Calculated properties

| Crystal | System | Method | Remark | Result |
|---|---|---|---|---|
| TiN (100), bare | reaction InMe3 → InMe2* + Me* (InMe3 = trimethylindium) at a full inhibitor layer of aniline (bound by aniline → C6H6N* + ½ H2; 4.5 per nm²), 1.78 nm² surface unit cell | r²SCAN+rVV10 | not checked against measurements | reaction energy (from the separated reactants to the adsorbed products) 1.51 eV |
| Mo(110) surface covered by half a monolayer of oxygen on triply coordinated sites in a (2×1) pattern | reaction MoO2Cl2 → MoOCl2* + O* at a full inhibitor layer of butanethiol (bound by BuSH → C4H9S* + ½ H2; 5.0 per nm²), less one molecule per cell,, 1.82 nm² surface unit cell | optB88-vdW//r²SCAN+rVV10 | not checked against measurements; the inhibitors move aside, over an unknown barrier; the reference layer relaxed to a lower form | reaction energy (from the separated reactants to the adsorbed products) -1.33 eV |
| amorphous MoO3 with 4.1 OH per nm² (a model of molybdenum's native oxide), carrying the product of O-H* + Mo(NMe2)4 → O-Mo(NMe2)3* + HNMe2 | reaction Mo(NMe2)3* + H2 → MoH(NMe2)2* + HNMe2, 1.46 nm² surface unit cell | HSE06-D3(BJ)//r²SCAN+rVV10 | not checked against measurements; a spin crossing wasn't calculated; includes a rearrangement of the surface; its electronic state is in doubt; one patch of a glass that a learned potential made; the precursor's own reaction is doubtful | activation barrier (from the adsorbed state) 0.98 eV |
| Al2O3 (amorphous, 7.2 surface F per nm²) | reaction F* + MoCl5 → Cl* + MoFCl4, 1.11 nm² surface unit cell | HSE06-D3(BJ)//r²SCAN+rVV10 | r2SCAN+rVV10 missed its lab check on barriers; one patch of a glass that a learned potential made; other bonds change too; the slab has a lower form | transition-state energy (relative to the separated reactants) -1.54 eV |
| Cu(111) (clean surface) | tricarbonyl(trimethylenemethane)ruthenium adsorbed on a full inhibitor layer of octylphosphonic acid (bound by OctPO3H2 → PC8H18O3* + ½ H2; 5.4 per nm²), in-plane cell area 1.48 nm², pressure of the gas 10 Pa | transition-state theory on r²SCAN+rVV10 | not checked against measurements; with estimated vibrations | log10 of the equilibrium fractional coverage by the intact molecule, ignoring reactions (250 °C) -11.2 |
| amorphous Ta2O5 with 4.7 OH per nm² | reaction Mo(MeCp)(CO)2(NO) → Mo(MeCp)(CO)(NO)* + CO (Mo(MeCp)(CO)2(NO) = dicarbonyl(methylcyclopentadienyl)(nitrosyl)molybdenum), 1.27 nm² cell | HSE06-D3(BJ)//r²SCAN+rVV10 | r2SCAN+rVV10 missed its lab check on barriers; one patch of a glass that a learned potential made; other bonds change too; the slab has a lower form | activation barrier (from the adsorbed state) 1.54 eV; transition-state energy (relative to the separated reactants) 0.02 eV |
| OH-terminated amorphous HfO2 (6.7 OH nm⁻²) | trichloro(cyclopentadienyl)hafnium adsorbed on a full inhibitor layer of butanethiol (bound by BuSH + OH* → C4H9S* + H2O; 3.3 per nm²), less one molecule per cell,, in-plane cell area 1.19 nm², pressure of the gas 10 Pa | transition-state theory on r²SCAN+rVV10 | not checked against measurements; one patch of a glass that a learned potential made; with estimated vibrations | log10 of the equilibrium fractional coverage by the intact molecule, ignoring reactions (250 °C) -0.2 |
| amorphous SiO2 with 4.1 OH per nm² | bis(hexafluoroacetylacetonato)copper adsorbed on a full inhibitor layer of (dimethylamino)trimethylsilane (bound by SiMe3(NMe2) + H* → SiC3H9* + C2H7N; 2.8 per nm²), less one molecule per cell,, 1.45 nm² cell | transition-state theory on rev-vdW-DF2//r²SCAN+rVV10 | not checked against measurements; one patch of a glass that a learned potential made; the slab has a lower form; with estimated vibrations | Arrhenius activation energy of molecular desorption (250 °C) 0.72 eV; log10 of the rate constant of molecular desorption in s⁻¹ (150 °C) 9.9; log10 of the rate constant of molecular desorption in s⁻¹ (250 °C) 11.5; log10 of the rate constant of molecular desorption in s⁻¹ (350 °C) 12.6 |
| Ru(0001) (clean surface) | reaction HfCl4 → HfCl3* + Cl* at a full inhibitor layer of 1-octanethiol (bound by OctSH → C8H17S* + ½ H2; 5.7 per nm²), in-plane cell area 1.57 nm², pressure of the gas 10 Pa | transition-state theory on r²SCAN+rVV10 | not checked against measurements; from a constrained structure, not a true saddle; the final products' energy is unknown; the top may be a constrained point on the way into the layer; with estimated vibrations | log10 of the net rate per site in s⁻¹, ignoring competing reactions (150 °C) -34.4; log10 of the net rate per site in s⁻¹, ignoring competing reactions (250 °C) -27.9; log10 of the net rate per site in s⁻¹, ignoring competing reactions (350 °C) -23.5 |
| 2×1 reconstruction of Si(100) with one OH and one H coadsorbed on each dimer and OH at the same end of every dimer in a row | reaction Ru(tmm)(CO)3 → Ru(tmm)(CO)2* + CO (Ru(tmm)(CO)3 = tricarbonyl(trimethylenemethane)ruthenium), in-plane cell area 1.18 nm², pressure of the gas 10 Pa | transition-state theory on rev-vdW-DF2//r²SCAN+rVV10 | this method missed its lab check on sticking probabilities | Arrhenius activation energy of the reaction from the adsorbed state (250 °C) 1.65 eV; log10 of the rate constant of the reaction from the adsorbed state in s⁻¹ (250 °C) -2.9; log10 of the reverse rate constant in s⁻¹ (250 °C) 9.0; log10 of the reaction probability per collision (250 °C) -16.4 |
| a-Si3N4 with an areal density of 4.3 per nm² for NH2 and 4.3 per nm² for NH | reaction N-H* + SiHCl3 → N-SiHCl2* + HCl, 1.16 nm² surface unit cell | r²SCAN+rVV10 | this method missed its lab check on barriers; a lower path may exist; an adduct forms first, over the path's highest saddle; its edge-sharing tetrahedra may be unusually reactive; one patch of a glass that a learned potential made; the slab has a lower form | transition-state energy (relative to the separated reactants, after an earlier step) -0.39 eV; transition-state energy of an earlier step on adsorption (relative to the separated reactants) -0.21 eV |
| Co(0001) (clean surface) | tricarbonyl(trimethylenemethane)ruthenium adsorbed on a full inhibitor layer of butylphosphonic acid (bound by BuPO3H2 → PC4H10O3* + ½ H2; 5.4 per nm²), 1.47 nm² surface unit cell | r²SCAN+rVV10 | - | shortest distance from the molecule's O to an inhibitor's H 2.60 Å; height of the precursor's Ru above the undisturbed layer's top heavy atom 3.6 Å; net Bader charge of the adsorbed molecule -0.01 e |
| bare W-terminated WC(0001) | reaction Hf(NMe2)4 → C8H23HfN4* + H* (by C-H scission; Hf(NMe2)4 = tetrakis(dimethylamido)hafnium) at a full inhibitor layer of aniline (bound by aniline → C6H6N* + ½ H2; 3.4 per nm²), less one molecule per cell,, in-plane cell area 0.88 nm², pressure of the gas 10 Pa | transition-state theory on r²SCAN+rVV10 | not checked against measurements; the layer has a lower form; with estimated vibrations | log10 of the reverse rate constant in s⁻¹ (250 °C) 8.7; log10 of the reaction probability per collision (250 °C) -2.6 |
| W(110) (clean surface) | reaction [C4H9S]* + HfCpCl3 → Cl* + [C4H9S]Hf(C5H5)Cl2 (HfCpCl3 = trichloro(cyclopentadienyl)hafnium) at a full inhibitor layer of butanethiol (bound by BuSH → C4H9S* + ½ H2; 6.1 per nm²), less one molecule per cell,, in-plane cell area 1.48 nm², pressure of the gas 10 Pa | transition-state theory on optB88-vdW//r²SCAN+rVV10 | not checked against measurements; from a constrained structure, not a true saddle; the reference layer relaxed to a lower form; with estimated vibrations | log10 of the rate constant of the reaction from the adsorbed state in s⁻¹ (250 °C) -6.5 |
| Si0.5Ge0.5(100) with Si–Ge dimers each carrying OH on the Si and H on the Ge, the OH alternating sides along the row | full inhibitor layer of (dimethylamino)trimethylsilane (bound by SiMe3(NMe2) + H* → SiC3H9* + C2H7N), lateral cell area 1.22 nm², 3.3 molecules per square nanometre | r²SCAN+rVV10 | - | diameter of the widest opening once the most weakly held molecule is removed 4.2 Å; fraction of the surface covered by the molecules' van der Waals spheres 0.88; diameter of the widest opening 1.4 Å; mean height of the molecules' top atoms above the surface 3.6 Å |
| clean Cu(111) compared with amorphous InGaZnO4 with an OH density of 6.9 nm⁻² | initial uptake of methoxo(methyl)bis(methylcyclopentadienyl)hafnium with no inhibitor, P_prec = 10 Pa | transition-state theory on r²SCAN+rVV10 (no better than guessing on published processes) | this method missed its lab check on sticking probabilities; first steps on ideal surfaces, not a film's selectivity; one patch of a glass that a learned potential made; the limits are for a further step that takes 1 s or no time; the slab has a lower form; this approach missed its lab check on selectivity; uptake on Cu(111) may be too high | lower limit of log10 of the uptake rate on Cu(111) over that on InGaZnO4 (150 °C) -5.3; lower limit of log10 of the uptake rate on Cu(111) over that on InGaZnO4 (250 °C) -5.9; lower limit of log10 of the uptake rate on Cu(111) over that on InGaZnO4 (350 °C) -5.7; upper limit of log10 of the uptake rate on Cu(111) over that on InGaZnO4 (150 °C) -0.1; upper limit of log10 of the uptake rate on Cu(111) over that on InGaZnO4 (250 °C) -0.9; upper limit of log10 of the uptake rate on Cu(111) over that on InGaZnO4 (350 °C) -1.4 |
| clean NiSi(010) (Pnma setting, b the shortest axis) | MoCl5 adsorbed on a full inhibitor layer of butanethiol (bound by BuSH → C4H9S* + H*; 4.4 per nm²), less one molecule per cell,, 1.13 nm² surface unit cell | transition-state theory on rev-vdW-DF2//r²SCAN+rVV10 | not checked against measurements; the reference layer relaxed to a lower form; the slab has a lower form; with estimated vibrations | Arrhenius activation energy of molecular desorption (400 °C) 1.42 eV; log10 of the rate constant of molecular desorption in s⁻¹ (250 °C) 3.8; log10 of the rate constant of molecular desorption in s⁻¹ (400 °C) 6.9; log10 of the rate constant of molecular desorption in s⁻¹ (550 °C) 8.8 |
| hydroxylated (-111) surface of monoclinic ZrO2, with 4.5 bridging OH groups per nm² | reaction Ru(acac)2(CO)2 → Ru(acac)(CO)2* + acac* (Ru(acac)2(CO)2 = bis(acetylacetonato)dicarbonylruthenium), 1.33 nm² surface unit cell | r²SCAN+rVV10 | not checked against measurements | reaction energy (from the separated reactants to the adsorbed products, with the surface annealed) -2.21 eV |
| wurtzite CoO(0001) with 5.7 bridging OH per nm² (a model of cobalt's native oxide), carrying the product of O-H* + RuCpEt(CO)2 → O-RuEt(CO)2* + CpH | H2 adsorbed, in-plane cell area 1.40 nm², pressure of the gas 10 Pa | transition-state theory on rev-vdW-DF2//r²SCAN+rVV10 | not checked against measurements; this method nearly closes the oxide's gap | log10 of the equilibrium fractional coverage by the intact molecule, ignoring reactions (250 °C) -8.2 |
| bare TiC(100) versus amorphous SiO2 with 4.1 OH per nm² | initial uptake of tricarbonyl(trimethylenemethane)ruthenium with no inhibitor, precursor at 10 Pa | transition-state theory on rev-vdW-DF2//r²SCAN+rVV10 (no better than guessing on published processes) | this method missed its lab check on sticking probabilities; first steps on ideal surfaces, not a film's selectivity; one patch of a glass that a learned potential made; the limits are for a further step that takes 1 s or no time; the reference surface relaxed to a lower form; the slab has a lower form; this approach missed its lab check on selectivity; uptake on TiC(100) may be too low | lower limit of log10 of the uptake rate on TiC(100) over that on SiO2 (150 °C) 6.3; lower limit of log10 of the uptake rate on TiC(100) over that on SiO2 (250 °C) 4.5; lower limit of log10 of the uptake rate on TiC(100) over that on SiO2 (350 °C) 2.3; upper limit of log10 of the uptake rate on TiC(100) over that on SiO2 (150 °C) 8.7; upper limit of log10 of the uptake rate on TiC(100) over that on SiO2 (250 °C) 9.5; upper limit of log10 of the uptake rate on TiC(100) over that on SiO2 (350 °C) 9.8 |
| hydroxyl-covered wurtzite ZnO(0001) (bridging OH coverage 5.6 nm⁻²) | HfCl4 adsorbed on a full inhibitor layer of (dimethylamino)trimethylsilane (bound by SiMe3(NMe2) + H* → SiC3H9* + C2H7N; 2.8 per nm²), in-plane cell area 1.44 nm², pressure of the gas 10 Pa | transition-state theory on optB88-vdW//r²SCAN+rVV10 | not checked against measurements; it binds more strongly between the inhibitors; rates may be too high at low temperature; the polar slab has an unscreened field; with estimated vibrations | log10 of the equilibrium fractional coverage by the intact molecule, ignoring reactions (250 °C) -9.2 |
| hexagonal-phase La2O3(0001) hydroxylated to 10.0 OH groups/nm² | reaction [C6H6N]* + MoCl5 → Cl* + [C6H6N]MoCl4 at a full inhibitor layer of aniline (bound by aniline + OH* → C6H6N* + H2O; 3.3 per nm²), 1.20 nm² surface unit cell | rev-vdW-DF2//r²SCAN+rVV10 | not checked against measurements; other bonds change too; the slab has a lower form; the surface has many forms, and lower ones may exist | reaction energy (from the separated reactants to the adsorbed products) -2.83 eV; reaction energy (from the separated reactants to the separated products) -1.91 eV |